Simulation summary

Compound	Space group	Case	Theory	Remark	Result	experiment
YO₂(010) surface	C2/m	3.7 Å film	vdW-DF2	-	computed lowest direct band-gap energy E_dir 2.420 eV	-
Rb₂CdNiF₆	Fm3̄m	-	r²SCAN	not the ground state	maximum site-projected spin moment 1.755 μB	-
TaWMo(100) surface	Fmm2	7.9 Å film	rev-vdW-DF2	-	work function φ 4.30 eV	-
Pb2UCoO6	Fm-3m	-	PBEsol+U	-	magnetic moment per atom 0.30 μ_B/atom	-
Ti₂Sn	P6₃/mmc	antimony dopant on a tin site (SbSn), 1 in 12	r²SCAN	-	substitution energy E_sub -0.15 eV	-
Cr₃CAs(110) surface	Cmcm	8.4 Å film	HSE06	not the ground state; doubtful	work function φ 3.89 eV	-
Hf4W2Al5Sn	C2	middle pair	PET-MAD-S 1.6 (machine-learned potential)	-	pairwise interaction energy ΔE_int (positive = repulsive) -0.055 eV	-
La₃Pt₂In₃	P6̄2m	neutral vacant lanthanum site (VLa), 24-atom cell	HSE06	-	density of states within about 0.4 eV of the Fermi energy 0.575 states/eV per atom	-
Cd2SeTe	Pmc21	(010) surface, 7.7 Å film	HSE12s+SOC	-	computed band gap E_g 1.72 eV	-
Rb4Li4SeSTe2	I4mm	-	LDA	doubtful: it includes the strain energy of another functional's geometry	mixing energy relative to Rb₂Li₂SeTe and Rb₂Li₂STe in the P4mm structure 0.030 meV/atom	-
Pd8Te	I4/mmm	(100) surface, 8.3 Å film	HSE06	-	computed band gap E_g 0.00 eV	-
Ti₅InGa₂	I4/mcm	neutral vacant gallium site (VGa), 32-atom cell, from the pure elements	PBEsol	-	formation enthalpy 2.50 eV	-
VPdS2	P-6m2	(11-20) surface, 4.6 Å film	r2SCAN+SOC	-	work function φ 4.83 eV	-
AuSnAs(112̄0) surface	P3m1	9.8 Å film	r²SCAN	-	density of states within about 0.2 eV of the Fermi energy 0.533 states/eV per atom	-
tetragonal SrTiO₃	I4/mcm	sulfur dopant on an oxygen site (SO) (6-fold site), 1 in 24	SOGGA	doubtful: it includes the strain energy of another functional's geometry	substitution energy E_sub 4.27 eV	-
pilsenite (Bi₄Te₃)	R3̄m	silver dopant on a bismuth site (AgBi) (6-fold site), 1 in 16	HSE06	-	computed HOMO-LUMO energy gap ΔE_HL 0.000 eV	-
Zr₃NbC₂N₂(112̄0) surface	R3̄m	4.8 Å film	HSE12	doubtful: it includes the strain energy of another functional's geometry	surface energy per unit area 3.34 J/m2	-
Hf₆ZrCN₆	R3m	neutral vacant nitrogen site (VN) (site 6 of 6), 42-atom cell	r²SCAN	-	mean radial shift ⟨Δr⟩ of the defect's first neighbours (negative if inward) 0.028 angstrom; maximum host-atom displacement Δr_max 0.044 angstrom	-
VMoIr₆	P6̄m2	neutral vanadium on the iridium site (site 2 of 2), 24-atom cell	PBEsol	-	density of states within about 0.4 eV of the Fermi energy 0.636 states/eV per atom	-
TaRuCu2	I4/mmm	(100) surface, 7.3 Å film	r²SCAN	-	density of states within about 0.2 eV of the Fermi energy 0.567 states/eV per atom	-
wurtzite CdO(112̄0) surface	-	14.5 Å film	LDA	-	E_vac − E_CBM 5.92 eV	-
PtS₂	Fd3̄m	neutral vacant sulfur site (VS), 24-atom cell	GW (G0W0@r2SCAN)	-	computed widest DOS gap near the Fermi level E_F 1.094 eV; computed HOMO-LUMO energy gap ΔE_HL 1.094 eV	undoped PtS2 (P-3m1): band gap 0.95 eV (layer-type structure)
Mo₂CoNi₂Si₄(101̄0) surface	P3̄m1	9.8 Å film	SG4	doubtful: it includes the strain energy of another functional's geometry	surface energy per unit area 1.75 J/m2	-
BaPd₆Si₄	P6̄m2	neutral vacant palladium site (VPd) (11-fold site), 33-atom cell	PBEsol+DMFT	-	largest local d moment surviving at long times in the paramagnet 0.025 μB; maximum equal-time d-shell moment 0.742 μB	-
Cd₂OS	Cmc2₁	-	HSE06	-	computed lowest direct band-gap energy E_dir 1.108 eV	-
WRuCu2Al6	Amm2	(010) surface, 8.5 Å film	PBEsol	-	computed band gap E_g 0.00 eV	-
CoAg₂Cu₂	Fmmm	-	WC	-	computed band gap E_g 0.00 eV	-
La₂TiN₂S₂	I4/mmm	-	PBEsol	-	average volume per atom 17.0 Å3/atom	-
Pd₆Ga₈Al	R3̄	-	BLYP	doubtful: it includes the strain energy of another functional's geometry	heat of formation -0.39 eV/atom	-
rhombohedral WS₂	-	2D slab, 3 layers	LDA	doubtful	E_vac − E_CBM 4.28 eV	-
ScNi2Ge2	I4/mmm	(100) surface, 3.9 Å film	r2SCAN+rVV10	doubtful: it includes the strain energy of another functional's geometry	surface energy per unit area 1.66 J/m2	-
BaGaGe	P6₃/mmc	calcium dopant on a barium site (CaBa) (site 2 of 2), 1 in 12	PET-MAD-S 1.6 (machine-learned potential)	-	substitution energy E_sub 0.47 eV	-